First-principles data

Task: estimate the r²SCAN result for V3MoMn2 in P4/mmm.
Answer: occupation n_3d per V atom 3.9, band center ε_3d − EF of occupied V states -1.86 eV, occupation n_4d per Mo atom 5.4, band center ε_4d − EF of occupied Mo states -2.39 eV, occupation n_3d per Mn atom 5.8 and band center ε_3d − EF of occupied Mn states -2.45 eV